{"formula": "L21 Co₂MnSi", "case": "ε_biax = +1% in the (001) plane, all other strains zero", "xc": "PBEsol+SOC", "DOS within ~0.2 eV of E_F [states/eV per atom]": 0.304, "max. atomic spin moment m_s [Bohr magnetons]": 2.967, "largest orbital moment magnitude on any atom [Bohr magnetons]": 0.027, "observed": "unstrained Co2MnSi (L21, Fm-3m): ordered moment = 3.6 μB (for Mn)"}